Q: What does CHGNet 0.3.0 (machine-learned potential) give for Nb2Cu (I4/mcm)?
A: The volume per atom is 16 A^3/atom.

Q: What does HSE06 give for a slab model of the (110) surface of PtAu3 (parent-cubic {100} orientation, thickness of about 8 Å, with replacement of the outermost gold by silver)?
A: The average DOS within approximately ±0.2 eV of the Fermi level is 0.262 states/eV per atom.

Q: What does rVV10 give for monoclinic Si2OSe3 (C2/m, monoclinic)?
A: The heat of formation is -0.8 eV per atom.

Task: estimate the r2SCAN result for Cl_B (site 1 of 3) in monoclinic Ta3W3B4 (Cm, monoclinic) (site fraction 1/12).
Answer: substitutional energy 5.8 eV

Q: What does r2SCAN give for an orthorhombic Fe5Pt2PdNi2(110) slab (Pmmm, orthorhombic) (8.5 Å thin film) (remark: doubtful)?
A: The spin polarization near the Fermi level is -64.13 %.

Task: estimate the HSE06 result for a neutral Br vacancy in a sheet of YFBr2 (36-atom cell) (remark: doubtful).
Answer: ionization energy 4.0 eV

Q: What does BEEF-vdW give for monoclinic PbAtI (Cm, monoclinic) (remark: doubtful)?
A: The orientationally averaged effective hole mass (harmonic average) is 2.054 mₑ.

Task: estimate the PET-OMAD-S (machine-learned potential) result for trigonal Ti6AlPb (P-3m1, trigonal).
Answer: elastic stiffness coefficient c11 136.3 GPa, elastic stiffness coefficient c12 126.1 GPa, elastic stiffness coefficient c13 68.30 GPa, elastic stiffness coefficient c33 195.0 GPa, elastic stiffness coefficient c44 33.86 GPa and highest zone-center phonon frequency of the computed cell 309.6 cm-1

Q: What does GAM give for a monoclinic Sr2Pt2In(010) slab (C2/c, monoclinic) (11.9 Å thin film)?
A: The average DOS within approximately ±0.2 eV of the Fermi level is 0.443 states/eV per atom.

Q: What does r2SCAN+SOC give for v_Ti^{0} (site 2 of 2) in rhombohedral ordered Hf0.2Ti0.8C (R-3m, rhombohedral) (40-atom supercell, referenced to the pure elements) (remark: doubtful: it includes the strain energy of another functional's geometry)?
A: The ΔEf is 9.7 eV.

Q: What does r2SCAN give for tetragonal BaGa3Si (I4mm, tetragonal)?
A: The a-axis lattice constant is 4.645 Å and the cell parameter along the c axis is 10.15 Å.

Task: estimate the MS1 result for a tetragonal TaVO5(100) slab (P4/n, tetragonal) (6.8 Å thin film).
Answer: ionization energy 7.7 eV